First-principles data

| compound | case | method | remark | point-defect segregation energy from bulk NiAl (negative if exothermic) [eV] |
|---|---|---|---|---|
| diffusion of the Ni self-interstitial along the coincidence interface of NiAl(110) with N-terminated wurtzite AlN(000-1) | matched at 8:11 surface cells, rotated by 12.4°, AlN strained by 3.7% and -2.7% | RPBE | the same calculation in r2SCAN missed its lab check; an idealized interface | -3.04 |
| Σ3 (112)[11̄0] symmetric tilt grain-boundary diffusion of interstitial F in CsCl-type NiAl | - | GGA-PBEsol | not checked against measurements | -0.81 |